| Formula | Symmetry | System | Method | Calculated band gap [eV] | measured |
|---|---|---|---|---|---|
| LiAlF4 | - | (110) film, about 9 Å thick, with Cl for the outermost F | DFT (r2SCAN) | 6.06 | - |
| CdO (cadmium(II) oxide) | - | (10-10)-oriented slab, around 12 Å in thickness | DFT (r2SCAN) | 0.44 | - |
| Zr$_{5}$ScGaTe$_{2}$ | Amm2, #38 | - | SCAN | 0.00 | - |
| CaI$_{2}$ (calcium iodide) | Pnnm, #58 | (001) surface, 11.4 Å thick layer | HSE06@PBE | 4.67 | bulk CaI2 (P-3m1): band gap = 6.0 eV |